DFT results

## TiNiGe, (110)-cut slab, thickness: approx. 8 Å, indexing: ordered cell
optB86b-vdW results
remark: doubtful: the gap is so narrow that the bands may be crossed or inverted
theoretical electronic band gap: 0.04 eV

## orthorhombic Ti$_2$ZnO (space group No. 63), (001) surface, 10.3 Å thick
MACE-MPA-0 (machine-learned potential) results
surface energy γ: 1.28 J/m2

## ZrNiBi (space group F-43m)
GGA-PBEsol results
volume: 19.8 Å³ per atom

## orthorhombic ZrSSe (space group No. 31), v$_{S}^{×}$ defect (site 2 of 2), 24-site supercell, all Δμ = 0 relative to the elemental phases
SOGGA results
remark: doubtful: it includes the strain energy of another functional's geometry
ΔE$_f$: 3.61 eV

## monoclinic WNb$_6$ (space group No. 12)
PET-MAD-S 1.6 (machine-learned potential) results
volume: 17.8 Å³ per atom

## monoclinic Ba$_2$CoB$_2$O$_6$ (space group No. 12)
GGA-PBEsol results
remark: not the ground state; without LO-TO splitting
highest-frequency Γ mode without LO–TO splitting: 1205 cm⁻¹

## rhombohedral Ni (space group No. 166), (0001) surface, 12.0 Å thick
BEEF-vdW results
magnetization M: 0.65 Bohr magnetons per atom

## hexagonal Hf$_5$MoN$_6$ (space group No. 187)
r²SCAN results
unit cell dimension a: 3.100 Å
lattice parameter c: 16.34 Å